* Si/amorphous AlLuO3 interface: dielectric-dependent PBE0 (remark: a learned potential made the glass; this method failed its lab check) calculated band-gap energy of the gate insulator 6.397 eV
* PtSSe on HfSe2: r²SCAN+rVV10 with HSE06 band edges conduction band discontinuity ΔEc (positive if higher in PtSSe) 0.828 eV
* CdS (110) [F-43m]/InGaP2 (100) [P-4m2] [zincblende (110)] interface, fit 3: r²SCAN+rVV10 with dielectric-dependent hybrid r²SCAN band edges (remark: this method missed its lab check) valence band discontinuity ΔEv (positive if higher in CdS) -1.39 eV, conduction band discontinuity ΔEc (positive if higher in CdS) -0.69 eV
* TiSe2 (0001) [P-3m1] on a HgCdTe2 (112) [P-4m2] [zincblende (110)] substrate: r²SCAN+rVV10 (remark: this method failed a lab check: work of separation) work of separation 0.21 J m-2
* Na0.5Ag0.5NbO3/KNbO3 heterostructure, (001) orientation, at the in-plane lattice constant of SrTiO3: a dielectric-dependent hybrid with spin–orbit coupling valence band discontinuity ΔEv (positive if higher in Na0.5Ag0.5NbO3) 0.725 eV, calculated band gap Eg of Na0.5Ag0.5NbO3 2.487 eV, calculated band gap Eg of KNbO3 2.983 eV
* P42/mnm ZnSb2O6(100) on P42/mnm SnO2(100): r²SCAN+rVV10 work of separation 3.22 J m-2, shortest interfacial contact distance 1.99 angstrom, interface dipole potential -0.14 eV
* GaN/amorphous Nd0.6B0.4O1.09N0.27 interface: r²SCAN with hybrid band edges (remark: a learned potential made the glass; 4f levels left out) valence band offset (barrier for holes) 0.186 eV
* LuNbO4 (110) [C2/c] on a CsH (100) [Fm-3m] substrate: r²SCAN+rVV10 work of separation 0.94 J m-2, shortest interfacial contact distance 2.10 angstrom, interface dipole potential 1.40 eV
* Zr2Pd deposited on SiGe (110): DFT-r2SCAN specific interfacial energy -0.14 J m-2
* R-3m GeSb2Te4(0001) on P-3m1 HfSe2(0001): r²SCAN+rVV10 with HSE06 band edges valence band discontinuity ΔEv (positive if higher in GeSb2Te4) 0.96 eV
* Er3Si5 deposited on ZnTe (110): r²SCAN with HSE06 band edges (remark: this method failed a lab check: a barrier's change between two contacts on one III–V crystal; this method failed a lab check: a barrier's change between two nitrides or other such compounds on Si or Ge; 4f levels left out) n-type Schottky barrier height 0.79 eV, p-type Schottky barrier height 1.17 eV
* amorphous SiO2/predominantly crystalline HfO2 with an oxide layer of 75% boron and 25% samarium: r²SCAN with HSE06's opening (remark: a learned potential made the glass; 4f levels left out) calculated slab band gap 4.989 eV
* TiW (100) [Fd-3m] [bcc (100)] on a CaTe (100) [Fm-3m] substrate: r²SCAN+rVV10 shortest interfacial contact distance 2.95 angstrom, interface dipole potential 1.12 eV
* Pt(111) on ZrO2(111) (baddeleyite structure): r²SCAN+rVV10 separation between the metal and substrate slabs 1.86 angstrom
* Ru on GaP(110): DFT-r2SCAN specific interfacial energy 1.06 J m-2
* HfO2 (110) [Fm-3m] (distorted by relaxation) on a MoO2 (100) [P4_2/mnm] substrate: r²SCAN+rVV10 (remark: this method missed its lab check) bulk static dielectric constant of the film material along the film normal 31.9, bulk ε∞ of the film material along the surface normal 4.93
* P4/nmm ZrS(001) on Fd-3m ZnAl2O4(100): r²SCAN+rVV10 shortest interfacial contact distance 2.13 angstrom, interface dipole potential -1.65 eV
* Ag (111) bonded to NiSi (210): r²SCAN+rVV10 work of separation 2.24 J m-2, W_adh (upper limit 2 × metal surface energy) 2.24 J m-2, contact angle 36 degrees, separation between the metal and substrate slabs 1.81 angstrom
* NiAl(110) on LaGaO3(120) (orthorhombic perovskite structure): r²SCAN+rVV10 separation between the metal and substrate slabs 2.00 angstrom
* Sr3Ti2O7 (001) [I4/mmm]/CuBSe2 (101) [I-42d] interface: r²SCAN+rVV10 with HSE06 band edges valence band discontinuity ΔEv (positive if higher in Sr3Ti2O7) -0.71 eV, conduction band discontinuity ΔEc (positive if higher in Sr3Ti2O7) 0.40 eV
* interface between the Si0.75Ge0.25 film and the Si(001) substrate: DFT-r2SCAN (remark: the alloy is an ordered stand-in) valence band discontinuity ΔEv (positive if higher in Si0.75Ge0.25) 0.17 eV, conduction band discontinuity ΔEc (positive if higher in Si0.75Ge0.25) -0.06 eV
* Pd3B deposited on CdS (0001): DFT-r2SCAN specific interfacial energy 0.89 J m-2
* Al2O3 (01-12) [R-3c]/TaBO4 (110) [I4_1/amd] interface: r²SCAN+rVV10 with HSE06 band edges valence band discontinuity ΔEv (positive if higher in Al2O3) 0.06 eV, conduction band discontinuity ΔEc (positive if higher in Al2O3) 2.96 eV
* GaSb/In0.9375Ga0.0625As0.6875Sb0.3125 heterostructure, (001) orientation, at the in-plane lattice constant of GaSb: HSE06 with spin–orbit coupling (remark: a layer has next to no gap) conduction band discontinuity ΔEc (positive if higher in In0.9375Ga0.0625As0.6875Sb0.3125) -0.798 eV, valence band discontinuity ΔEv (positive if higher in GaSb) 0.234 eV, calculated band gap Eg of GaSb 0.589 eV, calculated band gap Eg of In0.9375Ga0.0625As0.6875Sb0.3125 0.025 eV